Simulation summary

crystal, space group, system, theory, computed Eg [eV], observed
Ti2TaNbC4, P4mm, -, GGA-PBEsol, 0.00, -
GeSi, Pmma, "(1 0 0) facet, 7.8-Å-thick slab passivated with hydrogen", HSEsol+SOC, 1.69, "Si0.5Ge0.5 (alloy, amorphous): optical gap 1.45 eV (film, hydrogenated a-Si,Ge:H, about 50 at.% Ge, glow discharge, Tauc plot)"
AgAl3Cu, P-3m1, "(11-20) facet, film thickness 8.4 Å", HSE, 0.00, -
InPS3, Immm, -, HSEsol, 2.40, -